DFT results

Crystal  Space group  Method  Average volume per atom [A^3/atom]
BaSrV4O8  #4  PBE+U  16.5